La3Y2Si2O12 [C2/m] was studied in SevenNet-0 (machine-learned potential) (remark: doubtful: the cell and its end members may not have kept one structure), where its energy of mixing from Y5Si2O12 and La5Si2O12 in the C2/m structure equals 2.912 meV/atom.